{"compound": "freestanding polar orthorhombic (Pmn2_1) HfO2 (100) slab with 3 cation layers", "system": "Miller indices referred to a 3.4 × 5.1 × 3.8 Å cell, clean surface", "method": "one-shot HSE06 on r2SCAN+rVV10 orbitals and geometries", "remark": "not checked against measurements; it may have no barrier to the lower form; only metastable; the k-mesh can miss a band edge", "mean ionization potential (IP) of the top and bottom surfaces [eV]": 5.96, "electron affinity E_vac − E_C (avg. of both sides) [eV]": 1.93, "calculated band gap (counting any surface states) [eV]": 4.0}
{"compound": "free-standing ZrO2 slab (parent phase: monoclinic P21/c, orientation: (110), cation layers: 8)", "system": "adsorbate density 3 H2O/39 Å² on each face", "method": "one-shot HSE06 on r2SCAN+rVV10 orbitals and geometries", "remark": "not checked against measurements; sensitive to the arrangement of H; the k-mesh can miss a band edge", "mean ionization potential (IP) of the top and bottom surfaces [eV]": 7.00, "electron affinity E_vac − E_C (avg. of both sides) [eV]": 1.50, "calculated band gap (counting any surface states) [eV]": 5.5}
{"compound": "vacuum-separated Hf0.5Zr0.5O2 (100) slab containing 6 cation planes and constructed from the non-centrosymmetric orthorhombic structure (space group Pca2_1)", "system": "polar axis: c, ordering: alternate Hf and Zr planes, adsorbate loading per face: 1 HCl per 26 Å²", "method": "HSE06 on r2SCAN+rVV10 geometries", "remark": "not checked against measurements; sensitive to the arrangement of H; the k-mesh can miss a band edge", "surface ionization energy at the positive end of the polarization [eV]": 8.19, "IP on the negative side of the polarization [eV]": 8.41, "electron affinity (EA) on the face with positive polarisation charge [eV]": 3.40, "electron affinity χ of the negatively poled surface [eV]": 3.62, "calculated band gap (counting any surface states) [eV]": 4.8}